DFT results

OH-terminated α-cristobalite SiO2(101) bearing 4.9 single Si–OH groups per square nanometer, O atom (in a molecule with no bond to the surface; bonded to C and Si; accepting an H bond from O; one of 3 alike) of intact adsorbed SiPh(OMe)3, adsorbed at a surface density of 0.61 × 10¹⁴ per cm² / r2SCAN on r2SCAN+rVV10 geometries / Q_Bader of O (ground state): -1.39 e / QTAIM charge of O in the presence of the core hole, including the hole's charge: -0.79 e / Bader electrons gained by the adsorbate upon core-hole creation (overestimates the charge transfer): 0.07 / peak-to-peak variation of the initial-state oxygen 1s shift among like atoms: 0.29 eV
a-Al2O3 with OH coverage of 7.2 nm⁻², surface O atom (bonded to H and Al, and to Ga of the adsorbate; level with the adsorbate-free surface's top heavy atom) beside intact adsorbed GaCl3, adsorbed at a surface density of 0.90 × 10¹⁴ per cm² / r2SCAN on r2SCAN+rVV10 geometries (remark: one small patch, and a learned potential made the glass; the surface is metastable, as it has a lower form; a bond of the surface opens) / Q_Bader of O (ground state): -1.41 e / QTAIM charge of O in the presence of the core hole, including the hole's charge: -0.86 e
a-InGaZnO4 with OH coverage of 6.9 nm⁻², O atom (in AlClHO; bonded to H and Al, and to Zn of the surface) of the adsorbed product of the step O-AlMeCl* + H2O → O-AlCl(OH)* + CH4 (earlier: AlMe2Cl monomer binds at O-H and loses Me as CH4), adsorbed at a surface density of 0.86 × 10¹⁴ per cm² / r2SCAN on r2SCAN+rVV10 geometries (remark: one small patch, and a learned potential made the glass; the surface is metastable, as it has a lower form; the product may have lower forms) / Q_Bader of O (ground state): -1.44 e / QTAIM charge of O in the presence of the core hole, including the hole's charge: -0.84 e / Bader electrons gained by the adsorbate upon core-hole creation (overestimates the charge transfer): 0.17
bare m-HfO2(-111) surface, surface O atom (bonded to 2 Hf, and to B of the adsorbate; level with the adsorbate-free surface's top heavy atom) beside intact adsorbed BCl3, adsorbed at a surface density of 0.76 × 10¹⁴ per cm² / r2SCAN on r2SCAN+rVV10 geometries / Q_Bader of O (ground state): -1.49 e / QTAIM charge of O in the presence of the core hole, including the hole's charge: -0.89 e